{"formula": "Pu2AsP", "sg": "P4/mmm", "xc": "r2SCAN", "net magnetization [μ_B/atom]": 2.50}
{"formula": "NiFe (110)", "sg": "I4_1/amd", "case": "9.9 Å slab", "xc": "r2SCAN", "net magnetization [μ_B/atom]": 1.88}
{"formula": "Sr2FeO3Br", "sg": "P4/nmm", "case": "2D slab, thickness of 2 layers", "xc": "r2SCAN+D3(BJ)", "net magnetization [μ_B/atom]": 0.70}
{"formula": "FePtPdNi", "sg": "I-4m2", "xc": "r2SCAN", "net magnetization [μ_B/atom]": 1.20}
{"formula": "VZn8", "sg": "I4/mmm", "xc": "WC", "net magnetization [μ_B/atom]": 0.14}
{"formula": "Ti2CoAl", "sg": "R3m", "xc": "LDA", "net magnetization [μ_B/atom]": 0.00}
{"formula": "TbB6", "sg": "Pm-3m", "xc": "optPBE-vdW", "net magnetization [μ_B/atom]": 0.80}
{"formula": "MnCu2Al Heusler alloy", "sg": "Fm-3m", "case": "(110) surface, 6.2 Å film", "xc": "HSE06", "net magnetization [μ_B/atom]": 1.05}
{"formula": "Cr6Rh5Pt", "sg": "Immm", "xc": "LDA", "remark": "doubtful: the cells may be in different spin or electronic states, so their differences needn't come from the stated change", "net magnetization [μ_B/atom]": 0.00}
{"formula": "Ni3Cu", "sg": "C2/m", "xc": "PBEsol", "net magnetization [μ_B/atom]": 0.38}
{"formula": "NiVO4 (001)", "sg": "C2/m", "case": "12.0 Å slab", "xc": "r2SCAN+rVV10", "net magnetization [μ_B/atom]": 0.17}
{"formula": "FeCo4 (101)", "sg": "I4/m", "case": "7.6 Å slab", "xc": "WC", "net magnetization [μ_B/atom]": 2.04}
{"formula": "Mn5Fe2 (110)", "sg": "C2/c", "case": "7.9 Å slab", "xc": "PBEsol", "remark": "doubtful", "net magnetization [μ_B/atom]": 0.22}
{"formula": "Ir3Co4Pt", "sg": "P4mm", "case": "(110) surface, 7.5 Å film", "xc": "PBEsol", "net magnetization [μ_B/atom]": 0.84}
{"formula": "FeCoZn", "case": "(110)-oriented film, roughly 10 Å in thickness, outermost Co sites occupied by Ir", "xc": "HSE06", "net magnetization [μ_B/atom]": 1.45}
{"formula": "PdCrO4", "sg": "I41md", "xc": "HISS", "net magnetization [μ_B/atom]": 0.33}